Computed values

the aqueous cleavage of the Si-N bond of SiF3-N(SiH3)2 (a cluster model of silicon nitride) by water (helped by F⁻), 3 further explicit waters, etchant at 1 mol/L, associative path by r²SCAN-D4/SMD//B3LYP-D4 (remark: this method missed its lab check) -> relative Gibbs energy of intermediate 4 (adduct, 25 °C, separated reactants taken as zero) -24.0 kJ mol⁻¹, Gibbs free energy at 25 °C of adduct intermediate Int5 referenced to the infinitely separated reactants 9.5 kJ mol⁻¹, Gibbs free energy change from the separated reactants to the product complex at 25 °C -35.7 kJ mol⁻¹